MACE-MPA-0 (machine-learned potential) run on BaO2 (Immm) finished: ΔEf = -1.99 eV/atom [measured: BaO2 (tetragonal, I4/mmm): formation enthalpy = -630 kJ/mol (298 K)]
r2SCAN+rVV10 run on NaLi3Sr2S4 (Cm) (remark: doubtful: it includes the strain energy of another functional's geometry) finished: ΔEf = -1.87 eV/atom
HSE06+D3(BJ) run on Pt3S5O (R3) finished: ΔEf = -0.47 eV/atom
r2SCAN+rVV10 run on KCo2P2 (I4/mmm) finished: ΔEf = -0.59 eV/atom